Compound & Space group & Case & Theory & Remark & Result \\
\hline
Ga-Zn-O in the amorphous phase (Ga:Zn at. ratio 5:1) & - & O atom (neighbours Ga at 1.84 Å (which has 4 O), Ga at 1.92 Å (4 O), Ga at 1.93 Å (4 O); 2.0 Å from the defect) at an O vacancy holding one H (charge +1; as H on metal; the missing O was bonded to 3 Ga; nearest metals Ga at 1.9 Å, Ga at 2.0 Å, Ga at 2.3 Å, Ga at 3.4 Å and Ga at 3.4 Å) & HSE06 on r2SCAN geometries & such values missed their lab check; a learned potential made the glass & ¹⁷O quadrupole coupling constant (C_Q) 6.75 MHz; quadrupolar asymmetry parameter η$_{Q}$ 0.41 \\
SiH$_{3}$CH$_{3}$ adsorbed on Si-terminated Mo$_{3}$Si(110) precovered with 7.4 Br per nm² & - & cell cross-section 1.35 nm^2 & optB88-vdW//rev-vdW-DF2 & the same calculation in rev-vdW-DF2 missed its lab check on clean surfaces; it binds differently on the clean surface & change in E$_{ads}$ with respect to the pristine surface (positive = less strongly bound) 0.98 eV \\
interstitial H near the interface of SiO$_{2}$ with Al$_{0.25}$Ga$_{0.75}$N of either polarity & - & 2.6 Å inside Al$_{0.25}$Ga$_{0.75}$N from interface 2, where its N face (000-1) meets SiO$_{2}$, charge +1 geometry bonded to 1 N, charge -1 geometry bonded to 3 Al & DFT-HSE06 & one site in one model; the H stays a proton, with its electrons on the stack's own atoms; this method missed its lab check & one third of the trace of the 69Ga hyperfine tensor A, atom with the most spin, charge state 0 1786.2 MHz \\
polar orthorhombic (Pca21) HfO2 with Gd on 12.5% of the cation sites and compensating vacancies on 3.12% of the O sites & - & (001) film at -2% biaxial strain, one quasi-random Hf28Gd4O62 cell, uniform polarization reversal with oxygen crossing the cation planes, through Pbcm & r2SCAN+rVV10 & not checked against measurements & ΔE$_{sw}$ (switching barrier) 187.4 meV per formula unit; ΔE(reversed − initial), same dopant site occupancy 27.0 meV per formula unit; switched charge density along c divided by two (P$_{s}$) 70.2 μC cm⁻² \\
Zr diffusion in the fcc Cu matrix, away from grain boundaries & - & - & DFT-PBEsol & the same calculation in r2SCAN missed its lab check & excess energy of Zr on a substitutional site over the most favorable Zr configuration there 0.00 eV; energy of the Zr–vacancy complex on Cu sites above the most stable Zr configuration there 0.96 eV \\
γ-InSe (R3m) with 2 at.% of the In sublattice occupied by Ge (3.4×10^20 cm^-3) & - & no SOC, bulk layered, periodic neutral dopants at the undoped r2SCAN+rVV10 lattice constants, 3m site beside 3 Se and 1 In, upper half of the layer in z & LAK on r2SCAN+rVV10 geometries & not checked against measurements; another form is close in energy, and other methods may prefer it & total magnetic moment per dopant 1 Bohr magnetons; on-site magnetic moment of germanium 0.16 Bohr magnetons; magnetic moment on the ligands of Ge 0.37 Bohr magnetons \\
HfSiO4 & I41/amd & N on O's site next to P on Si's site, charge +1, spin 1/2, about Cs symmetry, nucleus: O with 1 P at 1.54 Å and 2 Hf at 2.21 to 2.36 Å, 2.66 Å from the atom with the most spin, mean of 2 alike & PBEsol on HSE06 geometries & - & isotropic part of the ¹⁷O hyperfine tensor -1.50 MHz; anisotropic part b of the ¹⁷O hyperfine interaction (A∥ = a$_{iso}$ + 2b) -6.68 MHz; ¹⁷O nuclear quadrupole coupling e²Qq/h -4.85 MHz; site spin magnetisation (Voronoi-cell integration) 0.037 electrons \\
O interstitial near the Si(001) interface with Al$_{2}$O$_{3}$ & - & 0.6 Å into the Si from interface 2, the lower (001) face of Si against Al2O3, bonded to 2 Si at charge 0, bonded to 2 Al at charge -2 & DFT-HSE06 & one site in one model & net spin magnetic moment in charge state 0 0.00 Bohr magnetons; length of the shortest bond formed by the O atom, with Si, charge state 0 1.626 Å; intrinsic atomic orbital charge, O atom, q = 0 -0.89 e \\
monoclinic ZrO2 & P21/c & H on O's site, threefold O site, charge -1, no free-carrier scattering, 1e20 defects/cm³, 300 K, relaxation-time approximation & HSE06 (partly with r2SCAN force constants) + T-matrix and Boltzmann transport & the same calculation in r2SCAN missed its lab check on dopants that give free carriers; the defect's scattering is probably a little low; the change in the bonds probably reaches beyond the atoms calculated; the host's anharmonic force constants fit less well than usual & phonon frequency f_50 at 50% of the accumulated κ$_{ph}$ 2.7 THz; phonon mean free path ℓ at which the normalised accumulated κ is 50% 24 nm \\
TaN(001)/a-Al$_{2}$O$_{3}$/TaN(001) (+4.8 O/nm²) & - & N vacancy (in the electrode's outer plane; nearest its centre are Ta at 1.8 Å, Ta at 2.2 Å and Ta at 2.2 Å) in a stack & PBEsol on r2SCAN geometries & atoms' shifts narrowly missed their lab check; one small model of the interface; the stack has a lower, rebuilt form & defect-induced initial-state N 1s CLS of a single atom at 3.2 Å from the centre of the defect 0.10 eV; defect-induced initial-state O 1s CLS of a single atom at 3.3 Å from the centre of the defect -0.18 eV \\
cubic Ta (tantalum metal) & Im-3m, No. 229 & random distribution of I on the Ta sublattice, c = 3.0/100 per lattice site & r2SCAN on PBEsol geometries & - & rough proportion of the projected density of states (PDOS) at the Fermi energy due to tantalum 99 %; rough proportion of the projected density of states (PDOS) at the Fermi energy due to iodine 1 % \\
wurtzite ZnO & P63mc & Pd on Zn's site, charge -1, spin 1/2, about Cs symmetry, nucleus: O with 3 Zn at 1.90 to 1.95 Å and 1 Pd at 2.11 Å, 2.11 Å from the atom with the most spin, mean of 2 alike & PBEsol on HSE06 geometries & - & isotropic part of the ¹⁷O hyperfine tensor -4.75 MHz; anisotropic part b of the ¹⁷O hyperfine interaction (A∥ = a$_{iso}$ + 2b) -10.9 MHz; ¹⁷O nuclear quadrupole coupling e²Qq/h 1.08 MHz; site spin magnetisation (Voronoi-cell integration) 0.068 electrons \\